Ca<sub>3</sub>SiO<sub>5</sub> (space group P6<sub>3</sub>mc) by r²SCAN → density 3.10 g/cm3, energy relative to competing phases 28 meV/atom, atomization energy per atom 6.07 eV/atom; vs experiment: Ca3SiO5 (phase not stated): density 3.13 g/cm³